{"compound": "triclinic FeTa₂S₆", "space_group": "P1", "method": "r2SCAN+U", "magnetic moment [μB per atom]": 0.0}